Simulation summary

optB88-vdW//rev-vdW-DF2 gives AlCl3 adsorbed on Al-terminated γ-TiAl(110) precovered with 6.6 I per nm² (1.37 nm² cell) (remark: the same calculation in rev-vdW-DF2 missed its lab check on clean surfaces; the surface itself rearranges; may include a further rebuilding of the surface; it binds differently on the clean surface) a ΔΔE_ads vs. clean surface (positive = weaker binding) of 1.09 eV.
r²SCAN on HSE06 geometries predicts that Zr on Si's site next to interstitial F in alpha-quartz SiO2 in P3221 (charge 0, spin 1/2, about C1 symmetry, nucleus: Si with 4 O at 1.61 to 1.63 Å, 3.53 Å from the atom with the most spin) has an integrated spin magnetization in the atom's Voronoi volume of 0.000 electrons.
HSE06 predicts that diffusion of magnesium-site calcium via magnesium vacancies in magnesium oxide (MgO) (path: the lowest for long-range travel, charge -2) (remark: not checked against measurements) has a lowest principal component of the activation elastic dipole tensor, transition state minus the orientation average of the ground state (positive if the crystal expands) of -6.8 eV, an intermediate principal value of the saddle-point elastic dipole tensor relative to the orientation-averaged ground state (positive = expansive) of -3.5 eV and a largest principal value of the saddle-point elastic dipole tensor relative to the orientationally averaged ground-state dipole tensor (positive for lattice expansion) of 19.8 eV.
optB88-vdW//rev-vdW-DF2 gives the splitting of surface-bound SiCl2 into adsorbed SiCl and one chlorine adatom on the silicon-terminated (110) face of Mo3Si precovered with 14.8 fluorine atoms per square nanometer (cell cross-section 1.35 nm^2) (remark: the same calculation in rev-vdW-DF2 missed its lab check on clean surfaces' barriers; the layer has a lower arrangement that the search missed; the barrier may be too high, as the path starts above the reactants' lowest state; the surface itself rearranges; counts from the reactant's rearranged layer; the top may be too high, as its layer is in a higher form than the reactant's; may include a further rebuilding of the surface; any barrier to entering the layer is left out; only an estimate, as no saddle converged) a transition-state energy relative to the gas-phase reactant of -0.32 eV.
DD-PBE0 on HSE06 geometries gives boron replacing aluminum next to zirconium replacing aluminum (B_Al–Zr_Al) in aluminum nitride (AlN) (charge -1, spin 1, about Cs symmetry, nucleus: Al with 4 N at 1.83 to 1.92 Å, 3.45 Å from the atom with the most spin, mean of 2 alike) (remark: sensitive to the k-mesh) a quadrupole coupling constant CQ(²⁷Al) of -6.00 MHz and an integrated spin magnetization in the atom's Voronoi volume of 0.015 electrons.
HSE06 predicts that Rh on Si's site in 4H-SiC in P63mc (4H polytype, charge -2, spin 3/2, on the hexagonal site of Si, about C3v symmetry, nucleus: Si with 4 C at 1.82 to 1.90 Å, 3.07 Å from the atom with the most spin, mean of 6 alike) (remark: the isotropic part lacks core polarization) has a ²⁹Si A-tensor principal component of least magnitude of -2.62 MHz, an intermediate-magnitude principal value of the ²⁹Si hyperfine tensor of -3.22 MHz and a ²⁹Si A-tensor eigenvalue of greatest magnitude of -3.27 MHz.
HSE06 predicts that germanium replacing zirconium next to a fluorine interstitial defect (Ge_Zr–F_i) in monoclinic zirconia (charge 0, spin 1/2, about C1 symmetry, nucleus: Ge with 4 O at 1.80 to 1.83 Å, part of the defect, 3.57 Å from the atom with the most spin) (remark: a lower, rearranged state exists; the isotropic part lacks core polarization) has a ⁷³Ge principal hyperfine coupling constant of smallest magnitude of 0.05 MHz, a germanium-73 hyperfine tensor eigenvalue with the middle absolute value of 0.17 MHz and a ⁷³Ge principal hyperfine coupling constant (largest in magnitude) of 0.18 MHz.
HSE06 gives N on O's site in amorphous In-Ga-Zn oxide (In:Ga:Zn = 4:1:1) (mean over 3 sites with 3 In around the replaced O) (remark: a learned potential made the glass; not checked against measurements, and a related check on crystals missed) an E(1+/1−) - E_VBM of 1.85 eV.
RPBE gives cluster of 6 Pt atoms on Rh(111) (without surface reaction) (remark: the same calculation in r2SCAN+rVV10 missed its lab check; a larger cell may hold a lower, longer shape) a total energy difference, heaped or upright configuration minus flat-lying configuration of 1.11 eV.
HSE06 ΔSCF on r²SCAN geometries predicts that a metal with a share of the trapped electrons at an O vacancy (charge 0) in amorphous In-Ga-Zn oxide (In:Ga:Zn = 2:1:1) (remark: not checked against measurements; a learned potential made the glass; some sites may ionize in a larger cell; some sites include a lasting rearrangement of the glass) has an In 3d core-level shift (CLS) averaged over 35 In sites and referenced to the mean In binding energy in the defect-free film of -0.33 eV, a lowest In 3d chemical shift from the mean indium binding energy in the defect-free film (35 sites where the atom is indium) of -1.03 eV, an In 3d BE shift vs. the defect-free film's In mean (highest of 35 sites occupied by In) of 0.13 eV, an In 3d ΔBE spread (1σ over the 35 selected sites that are In) of 0.27 eV and a mean In 3d binding energy of the 20 sites bound to 4 O minus that of all In atoms in the defect-free film of -0.28 eV.
HSE06 on r²SCAN geometries gives an O atom (bonded to 3 Ga; 2.28 Å from the defect) at interstitial H (charge -1; as H on metal; nearest metals Ga at 1.6 Å, Ga at 1.8 Å, Ga at 2.8 Å, Ga at 2.8 Å and Ga at 3.0 Å) in amorphous Ga2O3 (remark: such values missed their lab check; a learned potential made the glass; usually not the lowest form at this charge; includes a lasting rearrangement of the glass) a nuclear quadrupole coupling constant C_Q of ¹⁷O of 4.08 MHz.
r²SCAN with semicore states predicts that a Zn atom (bonded to 4 O at 1.92 to 2.04 Å) in In-Zn-O in the amorphous phase (In:Zn at. ratio 1:1) (defect-free quenched configuration #5) (remark: such values missed their lab check; a learned potential made the glass) has a ⁶⁷Zn quadrupolar coupling constant C_Q of 22.4 MHz.
r2SCAN predicts that Na impurity at the Σ9 (114)[1-10] symmetric tilt grain boundary in body-centered cubic Mo (solute on the Mo site 2.1 Å away from the interface plane, boundary area of 0.84 nm² per solute atom) (remark: this method missed its lab check) has a dopant or impurity segregation energy, bulk Mo substitutional site as zero (negative if trapped) of -0.73 eV.
r²SCAN with semicore states gives an O atom (bonded to 2 In and 2 Ga at 1.89 to 2.39 Å) in In-Ga-O in the amorphous phase (In:Ga at. ratio 1:2) (defect-free quenched configuration #5) (remark: such values missed their lab check; a learned potential made the glass) a nuclear quadrupole coupling constant C_Q of ¹⁷O of -2.24 MHz.
r²SCAN-D4/SMD//B3LYP-D4 gives the reaction of H2O with Se(GeH3)(GeH2OH) in water to give SeH(GeH3) and GeH2(OH)2 (undissociated species, c = 1 mol/L, pure H2O as implicit solvent only) (remark: checked against only a few measurements) a reaction Gibbs energy ΔrG at 25 °C of 16.7 kJ/mol.
PBE0-D3(BJ)//ωB97X-D3(BJ) gives the gas-phase reaction SnCl2 + CH3C(O)OH → Sn(CH3C(O)O)Cl + HCl (remark: the same calculation in ωB97M-V missed its lab check on activation energies; the saddle lies below the separated products) an enthalpic barrier at 298 K from infinitely separated reactants along the singlet reaction path of -1.6 kJ/mol.